Rh$_{2}$Ge [I4/mmm] by r2SCAN meta-GGA => formation energy -0.31 eV/atom
Na2CrCl4 [P21/c] by r2SCAN meta-GGA => formation energy -1.79 eV/atom
Hg$_{2}$Ge$_{2}$B$_{4}$O$_{11}$ [P1] by GGA-PBE => formation energy -1.79 eV/atom
Fe2TaGa [Fm-3m], no spin by r2SCAN meta-GGA => formation energy -0.14 eV/atom